formula; symmetry; functional; remark; formation energy [eV per atom]
ordered Sn0.125Ge0.75Si0.125; Amm2, orthorhombic; PET-OMAD-S (machine-learned potential); -; 0.04
Ta2CuCS2; P3m1; RPA@r2SCAN; -; -0.88
NbMnFeGa; P-43m, cubic; DFT-r2SCAN; -; -0.14
IrAl8; I4/mmm, tetragonal; DFT-r2SCAN; -; -0.24
Ti2SnPtS8; P3m1; rev-vdW-DF2; -; -0.96
BaCuZn2; R3m; vdW-DF-C09; -; -0.13
CrCoNi6; I4/mmm, tetragonal; DFT-PBEsol; -; 0.02
LuCo; Cmcm, orthorhombic; MACE-MPA-0 (machine-learned potential); -; -0.26
PtCu3Al6; P3m1, trigonal; DFT-HSE06; doubtful: it includes the strain energy of another functional's geometry; -0.43
TiCoIrCu; P4_222, tetragonal; DFT-PBEsol; -; -0.28
Nb4Pt5Pd; P4/mmm, tetragonal; DFT-r2SCAN; -; -0.62
CoPd4In5; P4/mmm, tetragonal; SevenNet-l3i5 (machine-learned potential); -; -0.37